DFT results

- MgV4O10 in P-1, #2: r2SCAN+U field gradient Vzz (Mg) 0.85 ×10²¹ V/m², field gradient's asymmetry (Mg) 0.59, quadrupole coupling size (Mg) 4.11 MHz, highest NQR line (Mg) 1.16 MHz
- Sc2HfRh in Cmcm, #63: r²SCAN field gradient Vzz (Sc) -2.27 ×10²¹ V/m², field gradient's asymmetry (Sc) 0.23, quadrupole coupling size (Sc) 12.1 MHz, highest NQR line (Sc) 2.58 MHz, field gradient Vzz (Hf) -18.5 ×10²¹ V/m², field gradient's asymmetry (Hf) 0.83
- PbMnCl6 in C2/c, #15: r2SCAN+U+rVV10 field gradient Vzz (Pb) 13.7 ×10²¹ V/m², field gradient's asymmetry (Pb) 0.01, field gradient Vzz (Mn) 0.38 ×10²¹ V/m², field gradient's asymmetry (Mn) 0.78, quadrupole coupling size (Mn) 3.07 MHz, highest NQR line (Mn) 0.842 MHz
- KNaHfBr6 in P-31c, #163: r2SCAN+rVV10 field gradient Vzz (Br) 15.8 ×10²¹ V/m², field gradient's asymmetry (Br) 0.20, quadrupole coupling size (Br) 118 MHz, highest NQR line (Br) 59.3 MHz
- Na2CeNpCl8 in P-1, #2: r2SCAN+U field gradient Vzz (Na) 0.47 ×10²¹ V/m², field gradient's asymmetry (Na) 0.77, quadrupole coupling size (Na) 1.17 MHz, highest NQR line (Na) 0.641 MHz
- SrLa2Ga6 in P6/mmm, #191: r²SCAN field gradient Vzz (Sr) 1.33 ×10²¹ V/m², field gradient's asymmetry (Sr) 0.00, quadrupole coupling size (Sr) 9.80 MHz, highest NQR line (Sr) 1.63 MHz, field gradient Vzz (La) 2.79 ×10²¹ V/m², field gradient's asymmetry (La) 0.00
- LaAg8Se6 in R-3, #148: r²SCAN field gradient Vzz (La) 1.70 ×10²¹ V/m², field gradient's asymmetry (La) 0.00, quadrupole coupling size (La) 8.47 MHz, highest NQR line (La) 1.82 MHz, field gradient Vzz (Se) -11.0 ×10²¹ V/m², field gradient's asymmetry (Se) 0.69
- Zr3Fe2Ir in P4/mmm, #123: r²SCAN field gradient Vzz (Fe) 1.10 ×10²¹ V/m², field gradient's asymmetry (Fe) 0.00